formula, space group, system, theory, remark, result
Na2Mn3Cl8, R-3m, spins up-up-down, optPBE-vdW, -, highest spin moment of any atom 4.445 μ_B; ΔE vs. the calculation with initially parallel spins -10.67 meV per Mn atom
C₃H₅N₃O₈, "Cmc2₁, no. 36", at a pressure of 2 GPa, HISS, doubtful, direction-averaged hole mass mh (harmonic mean) 3.857 m₀
ScGeNO₂, "I2₁2₁2₁, no. 24", -, PBEsol, -, direction-averaged hole mass mh (harmonic mean) 1.336 m₀
RhPt8, I4/mmm, "+1.5% uniaxial strain along [001], other dimensions held", MACE-MPA-0 (machine-learned potential), -, strain energy Es 3.127 meV/atom; uniaxial tensile stress (negative in compression) 4.220 GPa